Calculated properties

We ran PET-MAD-S 1.6 (machine-learned potential) on AgZn2AlS4 (I-42m) and found that its ΔEf is -0.97 eV/atom.
We ran r2SCAN on FeB-type HfB and found that its atomic volume is 12.9 A^3/atom.
We ran r2SCAN on Co₂NiRu₅ (I4/mmm) (remark: without LO-TO splitting) and found that its highest Γ-point phonon frequency is 240 cm^-1.
When CaMgAg₂ (C2/m) is calculated with r2SCAN, the calculated band gap is 0.00 eV.
When ordered LaOBr₀.₅I₀.₅ (P4mm) is calculated with PBEsol+D3(BJ) (remark: doubtful: it relaxed to a cell whose proportions differ from the given one's by over 8%), the calculated band gap is 3.19 eV.
We ran B3LYP on MgLa₂ZrO₆ (R3̄) and found that its calculated band gap is 6.36 eV.
We ran PBEsol on MgAg₂SnSe₄ (P4̄2m) (-3% axial strain in the [001] direction) (remark: without LO-TO splitting) and found that its highest Γ-point phonon frequency is 274 cm^-1.
When AgRhSe₂ (R3̄m) is calculated with r2SCAN, the atomic volume is 19.4 A^3/atom.
We ran PBEsol on ordered Sn₀.₆Ge₀.₄ (Imm2) (remark: without LO-TO splitting) and found that its highest Γ-point phonon frequency is 226 cm^-1.
When Pb₄CdTe₅ (R3̄m) is calculated with r2SCAN, the atomic volume is 33.4 A^3/atom.
We ran PBEsol on AgZnHgI₅ (P1) and found that its bulk elastic modulus is 6 GPa.
When InGa₅P₅Sb (P3m1) ((0001) plane strained biaxially by +2.4%) is calculated with r2SCAN, the unit-cell parameter a is 4.069 Å, the unit-cell parameter c is 19.57 Å, the ρ_calc is 4.381 g/cc, the mean nearest-neighbour distance is 2.416 Å, the shortest In nearest-neighbour distance is 2.523 Å and the longest In–X distance (X = first-shell neighbor) is 2.565 Å.
When KHSe (Ama2) is calculated with MGGAC (remark: doubtful), the direction-averaged hole mass mh (harmonic mean) is 3.384 m₀.
We ran MACE-MPA-0 (machine-learned potential) on V2Ir3In (P4/mmm) and found that its lowest Γ-point phonon frequency excluding acoustic modes (imaginary reported as negative) is 28.07 cm^-1.
When TaIrGe (P6̄m2) is calculated with PBEsol, the atomic volume is 15.2 A^3/atom.
When ordered ZnSnP₁.₅As₀.₅ (C2) is calculated with HISS, the direction-averaged hole mass mh (harmonic mean) is 0.196 m₀.
When Ag4OSe (P4mm) is calculated with HSE06, the ρ_calc is 6.190 g/cc, the mean nearest-neighbour distance is 2.214 Å, the unit-cell parameter a is 5.883 Å, the unit-cell parameter c is 4.081 Å and the average nearest-neighbor distance at the 4-coordinate O site is 2.156 Å.
When Ba2RuH6 (Fm-3m) is calculated with EV93, the calculated band gap is 2.21 eV.
When Li₂TiF₆ (P3̄1m) (lattice parameters set to Li₂HfF₆ values) is calculated with HSE06, the calculated direct band gap is 6.860 eV.
We ran GAM on In₂NP (P3m1) and found that its calculated band gap is 0.00 eV.
We ran rev-vdW-DF2 on PtAl₄Sn (P4/mmm) and found that its ΔEf is -0.38 eV/atom.
We ran PBEsol on Nb5Fe (Cmmm) and found that its lowest Γ-point phonon frequency excluding acoustic modes (imaginary reported as negative) is 153.7 cm^-1.
We ran r2SCAN on Pb₅GeSe₆ (C2/m) (remark: doubtful) and found that its average electron effective mass is 0.14 m₀.
We ran r2SCAN+D3(BJ) on ZrTiSnSe₆ (P3m1) (+1% axial strain in the [0001] direction) and found that its E_strained − E_unstrained is 0.244 meV atom⁻¹ and its uniaxial stress (+ tensile, − compressive) is 0.320 GPa.